Crystal & Symmetry & Case & Functional & Result \\
\hline
MgMoN2 & P63/mmc & Au substituting for Mg, 1 in 8 & GGA-PBEsol & substitution energy E$_{sub}$ 6.7 eV \\
RuRh4 & I4/m & (001) surface, 5.7 Å film & mBEEF & calculated band-gap energy 0.0 eV \\